Calculated properties

r²SCAN run on NaCd3 intermetallic (#221) finished: resistivity at 300 K of a square wire 8 nm wide in r2SCAN = 19.9 μΩ cm
r²SCAN run on CaPtN (calcium platinum nitride) (#131) finished: resistivity at 300 K of a square wire 8 nm wide in r2SCAN = 5.6 μΩ cm
r²SCAN run on Ac3InN (actinium indium nitride) (#221) finished: resistivity at 300 K of a square wire 8 nm wide in r2SCAN = 59.5 μΩ cm
r²SCAN run on Ni2YGeP (#107) finished: resistivity at 300 K of a square wire 8 nm wide in r2SCAN = 19.6 μΩ cm
r²SCAN run on ZrMoTc2 intermetallic (#225) finished: resistivity at 300 K of a square wire 8 nm wide in r2SCAN = 32.9 μΩ cm
r²SCAN run on TaPt2 intermetallic (#71) finished: resistivity at 300 K of a square wire 8 nm wide in r2SCAN = 13.2 μΩ cm
r²SCAN run on Mg2RhPd intermetallic (#225) finished: resistivity at 300 K of a square wire 8 nm wide in r2SCAN = 25.3 μΩ cm
r²SCAN run on Heusler GaVRu2 finished: resistivity at 300 K of a square wire 8 nm wide in r2SCAN = 70.7 μΩ cm